DFT results

Within HSE06, CrNaO2 [No. 12] (+3% uniaxial strain along [001]) is found to have a magnetic moment of 0.00 μB/atom.